r2SCAN+rVV10 gives rhombohedral Y2BiSe [R-3m] a mean net atomic charge of Y from Bader analysis of 1.69 e, a mean net atomic charge of Bi from Bader analysis of -1.74 e and a mean net atomic charge of Se from Bader analysis of -1.65 e. r2SCAN gives Eu(OH)2Cl [P21/m] a mean net atomic charge of Eu from Bader analysis of 2.16 e, a mean net atomic charge of O from Bader analysis of -1.28 e, a mean net atomic charge of H from Bader analysis of 0.58 e and a mean net atomic charge of Cl from Bader analysis of -0.77 e. r2SCAN predicts that tetragonal Sc3Pd12Bi [P4/mmm] has a mean net atomic charge of Sc from Bader analysis of 1.67 e, a mean net atomic charge of Pd from Bader analysis of -0.48 e and a mean net atomic charge of Bi from Bader analysis of 0.71 e. r2SCAN gives hexagonal Y2PtAl3 [P63/mmc] a mean net atomic charge of Y from Bader analysis of 1.48 e, a mean net atomic charge of Pt from Bader analysis of -3.45 e and a mean net atomic charge of Al from Bader analysis of 0.16 e.